DFT results

Within DFT-LDA, the (100) face of TiGaSb (No. 43) (film thickness 7.9 Å) is found to have an average DOS within approximately ±0.2 eV of the Fermi level of 0.848 states/eV per atom. CoNi$_3$Al$_4$ (No. 123) was studied in GGA-PBEsol, where its average DOS within approximately ±0.4 eV of the Fermi level equals 0.486 states/eV per atom. Within r²SCAN, the (110) face of KHg$_2$ (No. 74) (film thickness 6.5 Å) (remark: doubtful) is found to have a workfunction of 2.7 eV. A (001) film of LiTiO$_2$ (thickness ≈ 8 Å) was studied in GGA-PBEsol, where its workfunction equals 2.4 eV.